DFT results

compound, system, functional, remark, quadrupole coupling C_Q of ⁷¹Ga [MHz]
a-InGaZnO (In:Ga:Zn = 2:3:1), "Ga atom (bonded to 4 O; 3.17 Å from the defect) at an O vacancy (charge +2; the missing O was bonded to 2 Ga and 1 Zn; nearest metals Ga at 2.0 Å, Zn at 2.1 Å, Zn at 2.7 Å, Ga at 3.2 Å and Ga at 3.2 Å)", LAK on r2SCAN geometries, such values missed their lab check; a learned potential made the glass; includes a lasting rearrangement of the glass, 16.8